compound  theory  result
RuAl containing 1.35% gold in place of ruthenium  PBE  antiphase boundary energy on the slip plane 755 mJ/m²; APB energy on the cross-slip plane 1015 mJ/m²; solute-induced Δa/a₀ 0.111 %; site-exchange energy 3.15 eV
Y3Si5/Si interface with 1/3 ML Sn in plane 1 and a doping concentration of 2.5 × 10²⁰ cm⁻³  PBEsol  work of separation W_sep 2.80 J/m^2